Simulation summary

[LDA] Bi5Pd3Rh3Sb (space group Cm, monoclinic): density of states N(E) averaged over approximately E_F ± 0.4 eV = 0.593 states/eV per atom